Simulation summary

Calculations on Hf1 Mo1 Si1 (space group #189) with r²SCAN yield a theoretical electronic band gap of 0.00 eV. With PBEsol, we obtain for Al1 In2 N4 Sc1 (space group #38) (at 12 GPa) a wavenumber of the lowest-lying optical phonon at the Brillouin zone centre (negative if imaginary) of 71.26 cm⁻¹, a direction-averaged lattice contribution to the thermal conductivity at 300 K of 45.95 W/(m K) and a directionally averaged lattice thermal conductivity at 300 K without isotope scattering of 46.20 W/(m K).